formula	space group	functional	reflectance (450 nm) [%]	reflectance (550 nm) [%]	reflectance (633 nm) [%]	reflectance (650 nm) [%]
Mg8NiAg2	C2/m	DFT (r2SCAN)	76	78	76	75
CaHf4Ir5	P4/mmm	DFT (r2SCAN)	34	38	49	51
Ca4CuIn	C2/c	DFT (r2SCAN)	58	67	68	68
AuGe3La2Pd4	P-4m2	DFT (r2SCAN)	42	47	50	52
AgLa2Pd	P21/m	DFT (r2SCAN)	43	46	51	52
CaZn2Zr	P4/mmm	DFT (r2SCAN)	51	54	53	52
Sr3Al2Sn2	Immm	DFT (r2SCAN)	48	46	44	44
Ge2InPt2	C2/m	DFT (r2SCAN)	53	57	53	53
BaCd2PSb	P3m1	r2SCAN+rVV10	41	41	42	42
AgLa2Pt4Sn3	P-4m2	DFT (r2SCAN)	39	48	49	49
LaPt2SiSn	P4/nmm	DFT (r2SCAN)	42	50	54	54
BeILa2Ni	P-6m2	r2SCAN+rVV10	43	49	43	43
CoDySi	Pnma	DFT (r2SCAN)	45	48	45	44
NiPd6Ta	I4/mmm	DFT (r2SCAN)	60	65	68	67
ScTi2Ru	Immm	DFT (r2SCAN)	50	58	58	58
GeSc4Se2Te	P2/m	DFT (r2SCAN)	31	37	37	37
IrRh2Ta	P4/mmm	DFT (r2SCAN)	60	63	56	55
InSn2Sr2	P4/mnc	DFT (r2SCAN)	52	50	53	54
filled skutterudite Ru4Sb12Sr	-	DFT (r2SCAN)	55	51	49	48
MoNb2Ta4	P-1	DFT (r2SCAN)	51	52	54	55
C2Ga2TaTi3	P3m1	DFT (r2SCAN)	49	47	50	50
MoTa4	I4/m	DFT (r2SCAN)	48	50	51	52
Ba2CuPd3Sn4	P-4m2	DFT (r2SCAN)	35	61	64	65
La8PtSn2	C2/m	DFT (r2SCAN)	53	56	58	58